First-principles data

1. bare W(110) surface, surface W atom (bonded to 10 W, and to Ga of the adsorbate; level with the adsorbate-free surface's top heavy atom; one of 3 alike) beside reacted GaMe3 (split into CH3Ga (on W) and 2 × CH3 (on W)), surface coverage 0.88 nm⁻²: RPBE ΔSCF on r2SCAN+rVV10 geometries (remark: its lab check passed, but had no case like this; other products may be lower) W 4f7/2 BE (vs. EF, one-point calibration to experiment) 31.02 eV, W 4f7/2 binding energy shift relative to the substrate peak -0.37 eV
2. fluorine-passivated wurtzite ZnO(10-10) with 11.9 fluorine atoms per nm², reaction Zn* + F* + Hdmae(g) → Zn(dmae)* + HF(g) (dmae = 2-dimethylaminoethoxide) at a top Zn atom (originally bonded to 4 F and 1 O), lateral cell area of 1.34 nm²: rev-vdW-DF2//r2SCAN+rVV10 (remark: not checked against measurements; the surface is metastable, as it has a lower form) reaction energy ΔE for taking up the ligand -1.00 eV
3. CCH2CH2CCCH2CHC/Ir(111) adsorption system: rev-vdW-DF2 shortest adsorbate-to-substrate C–Ir bond distance 1.95 Å, max. C-C bond length (adsorbate) 1.55 Å
4. quartz (silica) [P3_221, #154], Te_O center, charge state 0: r²SCAN mean Bader charge on 2 Si atoms at 2.4 Å from the defect centre 2.92 e, Q_O (Bader, single atom at r = 3.0 Å from the defect centre) -1.63 e, mean Bader charge on 2 O atoms at 3.1 Å from the defect centre -1.63 e, mean Bader charge on 3 O atoms at 3.2 Å from the defect centre -1.62 e, mean Bader charge on 3 O atoms at 3.3 Å from the defect centre -1.62 e, Q_Si (Bader, single atom at r = 3.3 Å from the defect centre) 3.23 e
5. H interstitial in 3:1:2 (In:Ga:Zn) amorphous In-Ga-Zn oxide, number of atoms: 168, sample index: 6, Fermi level: CBM, reference: ½H2: HSE06 (remark: a learned potential made the glass; not checked against measurements) E_form (q = +1, most stable site) -1.10 eV, formation energy at the most stable site in charge state -1 (hydride only at charge -1) 0.97 eV
6. free-standing 2H-WSe2 monolayer with Co at the W site: dielectric-dependent range-separated hybrid r2SCAN thermodynamically stable charge state with the Fermi level at mid-gap 0.00 e, upper limit of the stable charge-state range 1 e, minimum stable charge state -2 e
7. 1L-MoS2 after S → F exchange of 1.4 S per nm², reaction S(surface) + 1/2 F2(g) → F(surface) + 1/2 S2(g), lateral cell area of 1.40 nm²: rev-vdW-DF2//r2SCAN+rVV10 (remark: not checked against measurements) avg. reaction energy, zero to current coverage 0.27 eV
8. SiO2 on (001)-oriented Si, added P atom (bonded to 3 O at 1.61 to 1.65 Å; 3.1 Å into the amorphous SiO2 from the interface) at a Si dangling bond (backed by three O) with P in place of the Si (charge 0; 3.1 Å into the amorphous SiO2 from the interface) in a stack: PBEsol ΔSCF on HSE06 geometries (remark: atoms' shifts narrowly missed their lab check; one small model of the interface) P 2p3/2 peak position in binding energy (zero at the Si VBM, one-point experimental calibration) 132.99 eV
9. acetylacetone (enol) adsorbed on β-Si3N4(0001) with 6.0 NH2 and 6.0 NH per nm², coverage 0.67 × 10¹⁴ cm⁻², molecular state: r2SCAN+rVV10 (remark: at best metastable, as a reacted form is lower in r2SCAN+rVV10) net QTAIM charge of the adsorbate -0.01 e, vacuum level shift upon adsorption -0.20 eV
10. the aqueous equilibrium [Ag(H2O)5]⁺ + NH2OH ⇌ [Ag(NH2OH)(H2O)3]⁺ + 2 H2O, ligand, in any protonation state: hydroxylamine: LC-ωPBE-D3(BJ)/SMD//B3LYP-D4 with no outer waters (remark: the same calculation in ωB97M-V/SMD missed its lab check; the method's mean absolute error on like measurements is 8.8 log units; a structure keeps a stray imaginary mode) base-10 logarithm of the binding constant K at 25 °C 6.0
11. amorphous In-Ga-Zn-O (In:Ga:Zn = 2:1:2), O atom (neighbours Ga at 1.83 Å (which has 4 O), Ga at 1.95 Å (5 O), In at 2.21 Å (6 O); 3.92 Å from the defect) at an O vacancy (charge 0; the missing O was bonded to 2 In, 1 Ga and 1 Zn; nearest metals Zn at 1.5 Å, In at 1.9 Å, Ga at 2.5 Å, In at 2.6 Å and Zn at 3.1 Å): LAK on r2SCAN geometries (remark: such values missed their lab check; a learned potential made the glass; the sign means little, as η is near 1) C_Q(¹⁷O) 4.00 MHz, EFG asymmetry parameter η 0.98
12. pristine Cu(111), reaction SiH3(NiPr2) → C6H16NSi* + H* (by C-H scission; SiH3(NiPr2) = (diisopropylamino)silane) at a full inhibitor layer of butanethiol (bound by BuSH → C4H9S* + ½ H2; 6.1 per nm²), less one molecule per cell,, lateral cell area: 1.48 nm²: r2SCAN+rVV10 Bader charge of the reacting Cu atom at the transition state 0.07 e, Bader charge of the reacting C atom at the transition state 0.44 e, Bader charge of the reacting H atom at the transition state -0.23 e